{"compound": "isolated slab with 6 metal-atom layers built from bulk P21/c ZrO2 in the (-111) orientation", "system": "with 2 H2O taken up on each face, doped with 2 N for O and 1 O vacancy per 44 Å² cell, dopants in the second cation layer", "method": "r2SCAN+rVV10", "remark": "not checked against measurements", "solution energy (taking up NH3 and giving off H2O) [eV per N]": 3.212}
{"compound": "a free-standing (111) film of 6 cation layers cut from monoclinic (P21/c) HfO2", "system": "bare, doped with 2 N for O and 1 O vacancy per 49 Å² cell, dopants in the middle layers", "method": "r2SCAN+rVV10", "remark": "not checked against measurements", "solution energy (taking up NH3 and giving off H2O) [eV per N]": 3.405, "magnitude of the change on doping in the vacuum-level step [eV]": 0.02}